Calculated properties

HSE06 predicts that a Si dangling bond (backed by two Si and one O) with P in place of the Si near the interface of SiO2 on Si(001) (at a depth of 1.3 Å in the Si from interface 1) (remark: one site in one model; shallow levels aren't counted) has a charge state of lowest formation energy over the whole Si band gap of 0.00 e.

HSE06 gives an O vacancy with added F near the interface of La-doped HfO2/SiO2 on Si(001) (0.2 Å into the amorphous HfO2 from interface 2, the first interface of SiO2 with HfO2) (remark: one site in one model; shallow levels aren't counted) a charge state of lowest formation energy over the whole Si band gap of 1 e.

HISS predicts that an N dangling bond (back-bonded to two Si atoms) with added H near the Si4O5N2/Si(001) interface (4.5 Å into the a-Si4O5N2 from interface 2) (remark: one site in one model; shallow levels aren't counted; a lower structure may be missing) has a charge state of lowest formation energy over the whole Si band gap of 0.00 e.

r2SCAN gives a Si dangling bond (backed by two Si and one O) with P in place of the Si near the interface of HfO2 on Si(001) (0.6 Å from the bottom HfO2/Si(001) interface (interface 2), on the Si side) (remark: one site in one model; shallow levels aren't counted) a charge state of lowest formation energy over the whole Si band gap of 0.00 e.